Crystal  Case  Functional  Remark  Coverage-induced shift of the transition-state energy from its clean-surface value, both relative to the gas phase [eV]
H₂_ad → 2 H_ad on Mo(110) with a preadsorbed O layer of 8.0 atoms nm⁻²  1.12 nm² of surface per periodic cell  optB88-vdW//rev-vdW-DF2  the same calculation in rev-vdW-DF2 missed its lab check on clean surfaces' barriers; getting through the layer probably has a higher barrier; it binds differently on the clean surface  0.23